Simulation summary

[DD-PBE0 on HSE06 geometries] HfO2 (Pca21), pair made of the H interstitial and a C dopant on an O site, charge 0, spin 1/2, on the O site with 3 Hf at a mean 2.10 Å, about C1 symmetry, nucleus: Hf with 6 O at 2.07 to 2.22 Å, 1 C at 2.14 Å and 1 H at 2.55 Å, 2.14 Å from the atom with the most spin (remark: this charge is never the stable one; the electron may be partly the host's own; the isotropic part lacks core polarization): isotropic hyperfine coupling constant of ¹⁷⁷Hf = -25.7 MHz, axial part (A∥ − A_iso)/2 of the ¹⁷⁷Hf hyperfine tensor = 1.17 MHz